Simulation summary

r²SCAN run on Nb4CS3 in P3m1 (remark: doubtful) finished: E_f = -0.84 eV atom⁻¹
GGA-PBEsol run on Ag3Cu3Sn2 in Pm finished: E_f = 0.02 eV atom⁻¹
GGA-PBEsol run on ScGaAl2N4 in Cm finished: E_f = -1.28 eV atom⁻¹
GGA-PBE run on VWN2 in R-3m (remark: doubtful) finished: E_f = -0.39 eV atom⁻¹
GGA-PBEsol run on PtPdNi2Si4 in Pm finished: E_f = -0.64 eV atom⁻¹
GGA-PBEsol run on TiWN in P3m1 finished: E_f = -0.92 eV atom⁻¹
rSCAN run on VIrSi in F-43m finished: E_f = -0.73 eV atom⁻¹
PET-OMAD-S (machine-learned potential) run on Sn2Ge2SeS in P4mm finished: E_f = -0.05 eV atom⁻¹